Mn<sub>3</sub>Fe<sub>2</sub>Ni<sub>2</sub> [Imm2, orthorhombic], pressure: 15 GPa by HSE06 => net moment 2.55 μB/atom
TaW2C2 [R-3m] by WC => calculated band gap 0.00 eV
ZrMoSi [Pnma, orthorhombic] by HSE06 (remark: doubtful: it includes the strain energy of another functional's geometry) => energy of formation -0.81 eV/atom
CaSnCl<sub>4</sub> [C2/m, monoclinic], (100) plane strained biaxially by +3.6%, remaining dimensions unchanged by HSE06 => calculated band gap 3.84 eV
BaNa2GeSSe3 [Cm], +2% biaxial strain in the (001) plane, other dimensions held by HSE06 => mean electron mass 0.47 m_e
Mn<sub>5</sub>Pt [Pmmm, orthorhombic] by RPA@r2SCAN => energy of formation 0.01 eV/atom
LiAgB<sub>2</sub>S<sub>4</sub> [I-4, tetragonal], sheared by +3.38% between the [110] and [001] axes by PBEsol+D3(BJ) => calculated band gap 2.02 eV
Cd2Ga3AlIn2 [C2/m] by HSE06 => energy of formation 0.08 eV/atom